First-principles data

outward diffusion of H at the Ru(0001) surface, the most weakly bound atom of an adsorbed layer of 15.7 H atoms/nm² (9 per cell), with the others left on the surface, from its most stable site 2.15 to 4.3 Å deep to that up to 2.15 Å deep / RPBE on rescaled rev-vdW-DF2 geometries (remark: not checked against measurements; not the effective barrier, as the route passes a lower minimum that would trap the atom) / saddle-point energy relative to the initial site, ZPE not included 0.65 eV